Simulation summary

When the band of the O-H stretch of OH bonded to Al (one mode per cell) at the reacting site after the step Al-O-H* + HfCl4 → Al-O-HfCl3* + HCl (earlier: AlMe3 monomer binds at O-H and loses Me as CH4, then H2O replaces the grafted group's Me with OH, releasing CH4 (twice)) on Q³ α-cristobalite SiO₂(101) surface (4.9 SiOH nm⁻²) (A_cell = 1.6 nm²) is calculated with r²SCAN+rVV10 (remark: such values missed their lab check in r2SCAN+rVV10; the product may have lower forms), the harmonic wavenumber is 3885 cm-1, the anharmonic wavenumber (Morse estimate) is 3701 cm-1 and the harmonic wavenumber with D in place of H is 2830 cm-1.
When the B-P pair (B_Si–P_Si) in 4H-SiC (4H polytype, charge 0, Cs symmetry, local vibrational mode: the 3rd highest of 3 found about its light atoms, in a phonon gap) is calculated with PBEsol at r²SCAN's lattice (remark: its lab check passed, but had no case like this; the defect has a further local mode, which wasn't calculated), the harmonic wavenumber is 698 cm-1.
When the band of the Hf-O stretch of O bonded to three Hf and Mo (mixed with the Hf-O stretch of O bonded to Hf and Mo; Mo-O stretch of O bonded to three Hf and Mo; one mode per cell) at the reacting site before the step O-H* + O-MoO2Cl* → (O)2MoO2* + HCl (earlier: MoO2Cl2 binds at O-H and loses Cl as HCl) on (-111) facet of monoclinic HfO₂ hydroxylated to 2.3 terminal and 2.3 bridging OH sites per nm² (A_cell = 1.3 nm²) is calculated with r²SCAN+rVV10 (remark: such values missed their lab check in r2SCAN+rVV10; other bonds also changed, which the equation doesn't show; less sure, as it couples to atoms that were held), the harmonic wavenumber is 540 cm-1 and the harmonic wavenumber with D in place of H is 540 cm-1.
When the band of the symmetric Ru-O stretch of O bonded to three Ru (one mode per cell) at the reacting site after the step OMe* → O* + CH3* (earlier: OMe is adsorbed alone) on bare Ru(0001) (1.0 nm² cell) is calculated with GGA-PBEsol (remark: such values missed their lab check in r2SCAN+rVV10; the product may have lower forms), the harmonic wavenumber is 518 cm-1.